Simulation summary

compound, symmetry, functional, result
Sr11LaFe6Mo6O36, P1, r2SCAN+U, number of electrons in occupied 5d states per La atom 1.1; centre of gravity of the occupied La 5d states with respect to the top of the valence band -4.24 eV; number of electrons in occupied 4f states per La atom 0.2; centre of gravity of the occupied La 4f states with respect to the top of the valence band -3.32 eV; number of electrons in occupied 3d states per Fe atom 5.7; centre of gravity of the occupied Fe 3d states with respect to the top of the valence band -6.76 eV
Mg2O(SO4), C2/m, DFT-r2SCAN, number of electrons in occupied 3p states per S atom 1.2; centre of gravity of the occupied S 3p states with respect to the top of the valence band -6.98 eV; number of electrons in occupied 2p states per O atom 5.1; centre of gravity of the occupied O 2p states with respect to the top of the valence band -2.99 eV
intermetallic Sr₃MgCu₃, Cmcm, DFT-r2SCAN, number of electrons in occupied 3d states per Cu atom 9.9; E_F-referenced center of mass of the occupied Cu 3d partial DOS -2.88 eV
hafnium cobalt arsenide HfCo₄As₂, P4₂/mnm, DFT-r2SCAN, number of electrons in occupied 4p states per As atom 3.9; E_F-referenced center of mass of the occupied As 4p partial DOS -5.30 eV
intermetallic Ca₃La₂Pd₂, C2/m, DFT-r2SCAN, number of electrons in occupied 5d states per La atom 2.4; E_F-referenced center of mass of the occupied La 5d partial DOS -1.40 eV; number of electrons in occupied 4f states per La atom 0.1; E_F-referenced center of mass of the occupied La 4f partial DOS -1.99 eV; number of electrons in occupied 4d states per Pd atom 9.4; E_F-referenced center of mass of the occupied Pd 4d partial DOS -3.34 eV
intermetallic ScMgCuGa, F4̄3m, DFT-r2SCAN, number of electrons in occupied 4p states per Ga atom 3.1; E_F-referenced center of mass of the occupied Ga 4p partial DOS -2.66 eV
LiSn3I8, R-3m, r2SCAN+rVV10, number of electrons in occupied 5s states per Sn atom 1.9; E_F-referenced center of mass of the occupied Sn 5s partial DOS -5.69 eV; number of electrons in occupied 5p states per Sn atom 1.8; number of electrons in occupied 5p states per I atom 5.2; E_F-referenced center of mass of the occupied I 5p partial DOS -2.23 eV
GeH₃SBr₃, Pc, r2SCAN+rVV10, number of electrons in occupied 4p states per Br atom 5.4; centre of gravity of the occupied Br 4p states with respect to the top of the valence band -3.02 eV
Ba₃Ge₂Bi₂, Immm, r2SCAN+rVV10, number of electrons in occupied 6s states per Bi atom 1.8; E_F-referenced center of mass of the occupied Bi 6s partial DOS -10.81 eV; number of electrons in occupied 6p states per Bi atom 4.2; E_F-referenced center of mass of the occupied Bi 6p partial DOS -2.18 eV
CaTi2O4, Cmcm, r2SCAN+U, number of electrons in occupied 3d states per Ti atom 2.2; centre of gravity of the occupied Ti 3d states with respect to the top of the valence band -3.55 eV; number of electrons in occupied 2p states per O atom 5.1; centre of gravity of the occupied O 2p states with respect to the top of the valence band -4.91 eV
ScNiBN, P4/nmm, DFT-r2SCAN, number of electrons in occupied 2p states per N atom 4.2; E_F-referenced center of mass of the occupied N 2p partial DOS -5.28 eV
intermetallic LaCu, Pm3̄m, DFT-r2SCAN, number of electrons in occupied 5d states per La atom 2.4; E_F-referenced center of mass of the occupied La 5d partial DOS -1.88 eV; number of electrons in occupied 4f states per La atom 0.2; E_F-referenced center of mass of the occupied La 4f partial DOS -1.43 eV; number of electrons in occupied 3d states per Cu atom 9.7; E_F-referenced center of mass of the occupied Cu 3d partial DOS -3.03 eV
intermetallic Y₁₂Fe₆Sn, Im3̄, DFT-r2SCAN, number of electrons in occupied 5p states per Sn atom 3.3; E_F-referenced center of mass of the occupied Sn 5p partial DOS -2.19 eV
intermetallic NiRhAuSn, F4̄3m, DFT-r2SCAN, number of electrons in occupied 3d states per Ni atom 9.0; E_F-referenced center of mass of the occupied Ni 3d partial DOS -1.47 eV; number of electrons in occupied 4d states per Rh atom 8.6; E_F-referenced center of mass of the occupied Rh 4d partial DOS -2.45 eV; number of electrons in occupied 5d states per Au atom 9.7; E_F-referenced center of mass of the occupied Au 5d partial DOS -4.91 eV
C₁₄H₁₆F₂N₂O₃, P1̄, r2SCAN+rVV10, number of electrons in occupied 2p states per N atom 3.2; centre of gravity of the occupied N 2p states with respect to the top of the valence band -5.29 eV; number of electrons in occupied 2p states per F atom 5.2; centre of gravity of the occupied F 2p states with respect to the top of the valence band -6.83 eV
FeHPO₄, Pnma, r2SCAN+U, number of electrons in occupied 3d states per Fe atom 6.2; centre of gravity of the occupied Fe 3d states with respect to the top of the valence band -3.07 eV; number of electrons in occupied 1s states per H atom 0.4; centre of gravity of the occupied H 1s states with respect to the top of the valence band -8.86 eV; number of electrons in occupied 3p states per P atom 1.1; centre of gravity of the occupied P 3p states with respect to the top of the valence band -6.61 eV
Ca2Ni4ZnP3, P-4m2, DFT-r2SCAN, number of electrons in occupied 3d states per Ni atom 9.0; E_F-referenced center of mass of the occupied Ni 3d partial DOS -2.21 eV; number of electrons in occupied 3d states per Zn atom 10; E_F-referenced center of mass of the occupied Zn 3d partial DOS -7.79 eV; number of electrons in occupied 3p states per P atom 4.2; E_F-referenced center of mass of the occupied P 3p partial DOS -4.33 eV
C₁₀H₁₂F₆O₆, P2₁/c, r2SCAN+rVV10, number of electrons in occupied 2p states per F atom 5.3; centre of gravity of the occupied F 2p states with respect to the top of the valence band -4.84 eV
palladium gallium antimonide PdGaSb, F4̄3m, DFT-r2SCAN, number of electrons in occupied 4d states per Pd atom 9.3; E_F-referenced center of mass of the occupied Pd 4d partial DOS -3.97 eV; number of electrons in occupied 4s states per Ga atom 1.3; E_F-referenced center of mass of the occupied Ga 4s partial DOS -6.20 eV; number of electrons in occupied 4p states per Ga atom 1.9; number of electrons in occupied 5s states per Sb atom 1.6
CmCoH₄, Cmcm, DFT-r2SCAN, number of electrons in occupied 1s states per H atom 1.2; centre of gravity of the occupied H 1s states with respect to the top of the valence band -5.92 eV
intermetallic LaMg₇Al₅, Imm2, DFT-r2SCAN, number of electrons in occupied 5d states per La atom 2.8; E_F-referenced center of mass of the occupied La 5d partial DOS -1.85 eV; number of electrons in occupied 4f states per La atom 0.2; E_F-referenced center of mass of the occupied La 4f partial DOS -0.95 eV; number of electrons in occupied 3p states per Al atom 2.9; E_F-referenced center of mass of the occupied Al 3p partial DOS -3.14 eV
yttrium manganese iridium silicide Y₂MnIr₃Si₄, P4̄m2, DFT-r2SCAN, number of electrons in occupied 4d states per Y atom 2.1; E_F-referenced center of mass of the occupied Y 4d partial DOS -2.84 eV; number of electrons in occupied 3d states per Mn atom 5.7; E_F-referenced center of mass of the occupied Mn 3d partial DOS -2.83 eV; number of electrons in occupied 5d states per Ir atom 8.1; E_F-referenced center of mass of the occupied Ir 5d partial DOS -3.44 eV
Fr₂Al₂As₂O₇, Imm2, DFT-r2SCAN, number of electrons in occupied 3p states per Al atom 0.8; centre of gravity of the occupied Al 3p states with respect to the top of the valence band -3.96 eV; number of electrons in occupied 4s states per As atom 1.2; centre of gravity of the occupied As 4s states with respect to the top of the valence band -6.95 eV; number of electrons in occupied 4p states per As atom 1.8; centre of gravity of the occupied As 4p states with respect to the top of the valence band -3.79 eV
sodium manganese neptunium selenide Na₄MnNp₃Se₈, R3̄m, r2SCAN+rVV10, number of electrons in occupied 3d states per Mn atom 5.3; E_F-referenced center of mass of the occupied Mn 3d partial DOS -3.28 eV; number of electrons in occupied 6d states per Np atom 2.1; number of electrons in occupied 5f states per Np atom 4.1; E_F-referenced center of mass of the occupied Np 5f partial DOS -0.86 eV; number of electrons in occupied 4p states per Se atom 4.8
rubidium cadmium hafnium fluoride RbCdHfF₇, Cmcm, DFT-r2SCAN, number of electrons in occupied 2p states per F atom 5.7; centre of gravity of the occupied F 2p states with respect to the top of the valence band -1.89 eV
YScNi₂B₂C₂, P4mm, DFT-r2SCAN, number of electrons in occupied 4d states per Y atom 2.0; number of electrons in occupied 3d states per Sc atom 1.6; E_F-referenced center of mass of the occupied Sc 3d partial DOS -2.73 eV; number of electrons in occupied 3d states per Ni atom 8.8; E_F-referenced center of mass of the occupied Ni 3d partial DOS -2.44 eV; number of electrons in occupied 2p states per B atom 2.6
C₁₇H₁₃Cl₂NO₄, P1̄, r2SCAN+rVV10, number of electrons in occupied 2p states per C atom 2.6; centre of gravity of the occupied C 2p states with respect to the top of the valence band -5.13 eV; number of electrons in occupied 1s states per H atom 0.7; centre of gravity of the occupied H 1s states with respect to the top of the valence band -5.66 eV; number of electrons in occupied 2p states per O atom 4.4; centre of gravity of the occupied O 2p states with respect to the top of the valence band -4.09 eV
PbNi(SO4)2, C2/m, r2SCAN+U, number of electrons in occupied 6s states per Pb atom 2.0; centre of gravity of the occupied Pb 6s states with respect to the top of the valence band -5.12 eV; number of electrons in occupied 6p states per Pb atom 0.7; centre of gravity of the occupied Pb 6p states with respect to the top of the valence band -4.34 eV; number of electrons in occupied 3d states per Ni atom 8.2; centre of gravity of the occupied Ni 3d states with respect to the top of the valence band -2.29 eV
bismuth nickel selenide BiNiSe, P3m1, r2SCAN+rVV10, number of electrons in occupied 4p states per Se atom 4.5; E_F-referenced center of mass of the occupied Se 4p partial DOS -3.84 eV
Gd2MgSe4, Fd-3m, r2SCAN+rVV10, number of electrons in occupied 5d states per Gd atom 1.8; number of electrons in occupied 4f states per Gd atom 7.1; centre of gravity of the occupied Gd 4f states with respect to the top of the valence band -4.28 eV; number of electrons in occupied 4p states per Se atom 4.9; centre of gravity of the occupied Se 4p states with respect to the top of the valence band -1.66 eV
K2La2PaSe6, C2/m, r2SCAN+rVV10, number of electrons in occupied 5f states per Pa atom 1.8; centre of gravity of the occupied Pa 5f states with respect to the top of the valence band -1.02 eV; number of electrons in occupied 4p states per Se atom 4.7; centre of gravity of the occupied Se 4p states with respect to the top of the valence band -2.88 eV
lanthanum palladium antimonide La₂Pd₃Sb, P6₃/mmc, DFT-r2SCAN, number of electrons in occupied 5s states per Sb atom 1.5; E_F-referenced center of mass of the occupied Sb 5s partial DOS -9.82 eV; number of electrons in occupied 5p states per Sb atom 3.7; E_F-referenced center of mass of the occupied Sb 5p partial DOS -2.85 eV